the reaction Ir(CH3CH(CH2)CH3)F5* → Ir(CH3C(CH2)CH3)F5* + H* on Al/Ir-terminated IrAl(110) was studied in harmonic transition-state theory on RPBE//rev-vdW-DF2, where its log10 of the reverse rate constant in s⁻¹ at 300 °C, per site at unit coverages equals 3.9.

the reaction O3* → O2* + O* on Rh(111) precovered with 6.0 O per nm² (1.01 nm² cell) was studied in harmonic transition-state theory on rev-vdW-DF2 (remark: this method missed its lab check on clean surfaces' barriers), where its log10 of the reverse rate constant in s⁻¹ at 300 °C, per site at unit coverages equals -4.6 and its log10(s_r) at 300 °C, with s_r the reactive sticking coefficient without blocking by the layer equals 0.0.

Within harmonic transition-state theory on rev-vdW-DF2, F atom transfer from adsorbed SiF2N(CH3)2 to the Si-terminated (112) surface of tetragonal MoSi2, leaving SiFN(CH3)2* (remark: this method missed its lab check on barriers; the surface itself rearranges) is found to have a log10 of the reverse rate constant in s⁻¹ at 300 °C, per site at unit coverages of 8.5.

Within harmonic transition-state theory on RPBE//rev-vdW-DF2, CH3C(ads) → CH2C(ads) + H(ads) on Ti5Si3(0001) with mixed Si/Ti termination (remark: its magnetic state may differ from rev-vdW-DF2's; the program warned about an electronic state; the barrier may be too low, as DFT didn't follow the whole path) is found to have a log10 of the reverse rate constant in s⁻¹ at 300 °C, per site at unit coverages of 1.3.

Within harmonic transition-state theory on optB88-vdW//rev-vdW-DF2, SiI4(ads) → SiI3(ads) + I(ads) on CoSi(100) with mixed Co/Si termination (remark: the same calculation in rev-vdW-DF2 missed its lab check on barriers; further bonds break past the saddle) is found to have a log10 of the reverse rate constant in s⁻¹ at 300 °C, per site at unit coverages of 11.5 and a log10 of the reaction probability per incident gas molecule at 300 °C of 0.0.

Within harmonic transition-state theory on optB88-vdW//rev-vdW-DF2, the reaction SiCH2CHCH2* → CH2CHCH2* + Si* on Ni/Si-terminated NiSi(111) (remark: the same calculation in rev-vdW-DF2 missed its lab check on barriers) is found to have a log10 of the reverse rate constant in s⁻¹ at 300 °C, per site at unit coverages of 4.5.

decomposition of surface-bound Si2H6 to SiH3SiH2* and H* on Ru/Si-terminated CsCl-type RuSi (110) was studied in harmonic transition-state theory on rev-vdW-DF2 (remark: this method missed its lab check on barriers; a bond is so stretched that an adsorbate may be little more than its pieces; it probably has a faster way to split), where its log10 of the reverse rate constant in s⁻¹ at 300 °C, per site at unit coverages equals 10.5.

Within harmonic transition-state theory on r2SCAN+rVV10//rev-vdW-DF2, the reaction Cu(vtms)* → Cu* + vtms* on Al-terminated θ-CuAl2(001) (vtms: vinyltrimethylsilane, SiC5H12) (remark: the same calculation in rev-vdW-DF2 missed its lab check on barriers; the surface itself rearranges; the saddle has no imaginary mode on a rigid slab) is found to have a log10 of the reverse rate constant in s⁻¹ at 300 °C, per site at unit coverages of 5.8.

Within harmonic transition-state theory on optB88-vdW//rev-vdW-DF2, the reaction Si2H6* + Cl* → SiH3SiH2* + HCl* on Ni-terminated δ-Ni2Si(100) (axes b < a < c) (remark: the same calculation in rev-vdW-DF2 missed its lab check on barriers; a bond is so stretched that an adsorbate may be little more than its pieces) is found to have a log10 of the reverse rate constant in s⁻¹ at 300 °C, per site at unit coverages of 9.6.

the dissociation step *Al(CH2CHCH2)(C2H5)2 → *Al(CH2CHCH2)(C2H5) + *C2H5 on the (110) facet of RhAl terminated by both Al and Rh was studied in harmonic transition-state theory on r2SCAN+rVV10//rev-vdW-DF2 (remark: the same calculation in rev-vdW-DF2 missed its lab check on barriers; a bond is so stretched that an adsorbate may be little more than its pieces), where its log10 of the reverse rate constant in s⁻¹ at 300 °C, per site at unit coverages equals 8.7.

Within harmonic transition-state theory on RPBE//rev-vdW-DF2, AlHI(a) → AlH(a) + I(a) on the Cu(111) facet is found to have a log10 of the reverse rate constant in s⁻¹ at 300 °C, per site at unit coverages of 11.8.

the bimolecular surface step on Al/Ni-terminated NiAl(110) that takes Ni(tmeda)Cl2* + AlCl2* to Ni(tmeda)Cl* + AlCl3* (tmeda: tetramethylethylenediamine) was studied in harmonic transition-state theory on r2SCAN+rVV10//rev-vdW-DF2 (remark: the same calculation in rev-vdW-DF2 missed its lab check on barriers; the saddle is only one stage's, and another may be higher; DFT didn't follow the whole path), where its log10 of the reverse rate constant in s⁻¹ at 300 °C, per site at unit coverages equals 2.0.

Within harmonic transition-state theory on r2SCAN+rVV10//rev-vdW-DF2, the reaction HCOOH* + O* → HCOO* + OH* on Mo(110) precovered with 10.7 O per nm² (1.12 nm² cell) (remark: the same calculation in rev-vdW-DF2 missed its lab check on clean surfaces' barriers; the layer has a lower arrangement that the search missed) is found to have a log10 of the reverse rate constant in s⁻¹ at 300 °C, per site at unit coverages of 5.7.

the reaction Hf(N(CH3)2)3(NH2)* → Hf(N(CH3)2)2(NH2)* + N(CH3)2* on Hf/N-terminated HfN(100) was studied in harmonic transition-state theory on RPBE//rev-vdW-DF2 (remark: the program warned about an electronic state), where its log10 of the reverse rate constant in s⁻¹ at 300 °C, per site at unit coverages equals 7.6.

the reaction MoO(NH3)Cl4* → MoOCl4* + NH3* on Mo/N-terminated β-Mo2N(001) was studied in harmonic transition-state theory on r2SCAN+rVV10//rev-vdW-DF2 (remark: the same calculation in rev-vdW-DF2 missed its lab check on barriers; the program warned about an electronic state; only an estimate, as no saddle converged; further bonds break past the saddle), where its log10 of the reverse rate constant in s⁻¹ at 300 °C, per site at unit coverages equals -2.2.

the fragmentation of surface-bound Al(N(CH3)2)I into AlI and N(CH3)2 adsorbates on the aluminum-terminated (110) facet of Al3Ta was studied in harmonic transition-state theory on r2SCAN+rVV10//rev-vdW-DF2 (remark: the same calculation in rev-vdW-DF2 missed its lab check on barriers; the surface itself rearranges), where its log10 of the reverse rate constant in s⁻¹ at 300 °C, per site at unit coverages equals 9.1.

Within harmonic transition-state theory on optB88-vdW//rev-vdW-DF2, the reaction Co(EtCp)* + H* → Co* + EtCpH* on Al/Co-terminated CoAl(110) (EtCpH: 1-ethylcyclopentadiene) (remark: the same calculation in rev-vdW-DF2 missed its lab check on barriers; the program warned about an electronic state; the saddle is only one stage's, and another may be higher; DFT didn't follow the whole path) is found to have a log10 of the reverse rate constant in s⁻¹ at 300 °C, per site at unit coverages of 4.0.

the surface reaction RhF2(ads) + H(ads) → RhF(ads) + HF(ads) on the Si-terminated (011) surface of MnP-type RhSi (lattice parameters b < a < c) was studied in harmonic transition-state theory on optB88-vdW//rev-vdW-DF2 (remark: the same calculation in rev-vdW-DF2 missed its lab check on barriers; a bond is so stretched that an adsorbate may be little more than its pieces; the saddle is only one stage's, and another may be higher; DFT didn't follow the whole path; a reactant or product has no intact minimum), where its log10 of the reverse rate constant in s⁻¹ at 300 °C, per site at unit coverages equals 9.5.

the fragmentation Ta(NH2)Br4(a) → TaBr4(a) + NH2(a) on (10-11)-oriented ε-TaN with nitrogen termination was studied in harmonic transition-state theory on RPBE//rev-vdW-DF2 (remark: only an estimate, as no saddle converged; a reactant or product has no intact minimum), where its log10 of the reverse rate constant in s⁻¹ at 300 °C, per site at unit coverages equals -2.5.

Within harmonic transition-state theory on optB88-vdW//rev-vdW-DF2, H atom transfer from adsorbed CHOH to the Si-terminated (112) surface of tetragonal WSi2, leaving COH* (remark: the same calculation in rev-vdW-DF2 missed its lab check on barriers) is found to have a log10 of the reverse rate constant in s⁻¹ at 300 °C, per site at unit coverages of 3.1.

the conversion of adsorbed Ti(CH3)Cl3 and adsorbed SiI3 into adsorbed Ti(CH3)Cl2 and adsorbed SiClI3 on Si-terminated C54-TiSi2(111) was studied in harmonic transition-state theory on rev-vdW-DF2 (remark: this method missed its lab check on barriers; a pose that displaces a surface atom is lower; close to its periodic image, so may depend on the cell's size; further bonds break past the saddle), where its log10 of the reverse rate constant in s⁻¹ at 300 °C, per site at unit coverages equals 13.1.

the dissociation of SiBr3CH3* into SiBr2CH3* and Br* on the Si-terminated TiSi(210) surface (lattice parameters b < c < a) was studied in harmonic transition-state theory on RPBE//rev-vdW-DF2, where its log10 of the reverse rate constant in s⁻¹ at 300 °C, per site at unit coverages equals -1.0 and its log10 of the reaction probability per incident gas molecule at 300 °C equals -9.1.

the surface reaction BO_ads → B_ads + O_ads on the Si termination of PtSi(011) (cell parameters b < a < c) was studied in harmonic transition-state theory on optB88-vdW//rev-vdW-DF2 (remark: the same calculation in rev-vdW-DF2 missed its lab check on barriers; the surface itself rearranges), where its log10 of the reverse rate constant in s⁻¹ at 300 °C, per site at unit coverages equals 6.0.

Within harmonic transition-state theory on r2SCAN+rVV10//rev-vdW-DF2, H2* dissociation to 2 H* on CH2CHCHCH2/Ru(0001) at a coverage of 2.0 CH2CHCHCH2/nm² (A = 1.02 nm²) (remark: the same calculation in rev-vdW-DF2 missed its lab check on clean surfaces' barriers) is found to have a log10 of the reverse rate constant in s⁻¹ at 300 °C, per site at unit coverages of 7.0 and a log10(s_r) at 300 °C, with s_r the reactive sticking coefficient without blocking by the layer of 0.0.

the surface reaction NH3_ads + Cl_ads → NH2_ads + HCl_ads on Si-terminated CoSi2(111) was studied in harmonic transition-state theory on rev-vdW-DF2 (remark: this method missed its lab check on barriers), where its log10 of the reverse rate constant in s⁻¹ at 300 °C, per site at unit coverages equals 9.7.

the step in which adsorbed TiF4 and adsorbed AlCl3 react to give adsorbed AlCl3F and adsorbed TiF3 on Al-terminated Al3Ti(110) was studied in harmonic transition-state theory on r2SCAN+rVV10//rev-vdW-DF2 (remark: the same calculation in rev-vdW-DF2 missed its lab check on barriers; may include the slab's own magnetism), where its log10 of the reverse rate constant in s⁻¹ at 300 °C, per site at unit coverages equals 10.9.

H atom transfer from adsorbed SiHI to the Si-terminated NbSi2(10-12) surface, leaving SiI* was studied in harmonic transition-state theory on r2SCAN+rVV10//rev-vdW-DF2 (remark: the same calculation in rev-vdW-DF2 missed its lab check on barriers; a pose with a barely broken bond is lower), where its log10 of the reverse rate constant in s⁻¹ at 300 °C, per site at unit coverages equals 8.6.

the reaction AlHCl2* → AlHCl* + Cl* on Co(0001) was studied in harmonic transition-state theory on r2SCAN+rVV10//rev-vdW-DF2 (remark: the same calculation in rev-vdW-DF2 missed its lab check on barriers; the path may not begin at the reactant's pose), where its log10 of the reverse rate constant in s⁻¹ at 300 °C, per site at unit coverages equals 12.0 and its log10 of the reaction probability per incident gas molecule at 300 °C equals 0.0.

the reaction Ta(CH3)3* → Ta(CH3)2* + CH3* on Si-terminated TaSi2(10-12) was studied in harmonic transition-state theory on optB88-vdW//rev-vdW-DF2 (remark: the same calculation in rev-vdW-DF2 missed its lab check on barriers), where its log10 of the reverse rate constant in s⁻¹ at 300 °C, per site at unit coverages equals 5.2.

Within harmonic transition-state theory on optB88-vdW//rev-vdW-DF2, the reaction Al(CH3)2Cl* → Al(CH3)2* + Cl* on Ni(111) (remark: the same calculation in rev-vdW-DF2 missed its lab check on barriers; the path may not begin at the reactant's pose; it probably has a faster way to split) is found to have a log10 of the reverse rate constant in s⁻¹ at 300 °C, per site at unit coverages of 10.8 and a log10 of the reaction probability per incident gas molecule at 300 °C of 0.0.